Calculations on GeCSi6 (Cmm2) with AM05 yield an electronic DOS in a window of about ±0.2 eV centered on the Fermi energy of 0.050 states/eV per atom.

Calculations on elemental iron (Fe) (Fm-3m) with r2SCAN-L (remark: doubtful: the cell isn't fully relaxed) yield an electronic DOS in a window of about ±0.2 eV centered on the Fermi energy of 1.271 states/eV per atom, an average Fermi velocity of 2.783 10⁵ m/s, a DOS spin polarization near E_F of -35.41 % and a highest spin moment of any atom of 2.468 μB. When Fe (fcc, Fm-3m) is measured, the ordered moment is 0.7 μB (for Fe, metastable fcc phase).